First-principles data

crystal	space group	case	method	remark	result
IrScTi	P6̄2m	(101̄0) facet, 9.4 Å thin film	r2SCAN+SOC	-	E_surf 2.16 J/m²
SrCa2MgAu4	R-3m	(10-10) surface, 7.2 Å film	GGA-PBEsol	-	work function φ 2.72 eV
N₆YZr₅	C2/m	(010) facet, 14.6 Å thin film	GGA-PBEsol	-	E_surf 3.05 J/m²
As₂InK₂Li	Cmce	(110) facet, 4.9 Å thin film	PBEsol+D3(BJ)	-	ionization potential 2.92 eV
Bi2Te2O7	C2/m	-	GW (G0W0@HSE06)	-	calculated band gap E_g 4.15 eV
Al₃N₇Sc₄	Cm	neutral vacancy on the Al sublattice (VAl) (site 1 of 3), 42 atoms per supercell	vdW-DF-cx	doubtful	total magnetization of the cell 1.092 μ_B
LaSc2Ga4	Immm	(001) surface, 8.8 Å film	GGA-PBEsol	-	electronic DOS in a window of about ±0.2 eV centered on the Fermi energy 0.558 states/eV per atom
AuMoV₂	P4/mmm	(110) facet, 8.8 Å thin film	vdW-DF3-opt1	-	electronic DOS in a window of about ±0.2 eV centered on the Fermi energy 1.156 states/eV per atom
MoRuTi₂	P4/mmm	neutral C in an interstitial position (Cᵢ), 32 atoms per supercell	r²SCAN	-	maximum host-atom displacement 0.373 Å
scheelite lanthanum niobate	-	(101) facet, 14.6 Å thin film	HSE06	-	ionization potential 6.29 eV
CuZn₈	I4/mmm	-	PET-MAD-S 1.6 (machine-learned potential)	without LO-TO splitting	highest-frequency Γ mode without LO–TO splitting 172 cm⁻¹
Hf₂Sn₃Ti₃Zr	Amm2	-	MS-B86bl	-	electronic DOS in a window of about ±0.4 eV centered on the Fermi energy 0.693 states/eV per atom; energy relative to the composition-weighted average of ZrTiSn and HfTiSn in their P6̄2m forms 0.636 meV atom⁻¹